Calculated properties

Fe2NaSb2 (I4/mmm) was studied in PET-OMat-S (machine-learned potential), where its ΔE_f equals -0.01 eV/atom. Ac2HfN2O2 (I4/mmm) was studied in DFT-r2SCAN, where its lowest photon energy hν with α ≥ 10 μm⁻¹ equals 3.765 eV, its reflectivity at 589 nm equals 19.05 %, its 589 nm refractive index equals 2.507, its extinction coefficient κ (λ = 589 nm) equals 0.300, its 193 nm refractive index equals 2.712 and its extinction coefficient κ (λ = 193 nm) equals 1.056.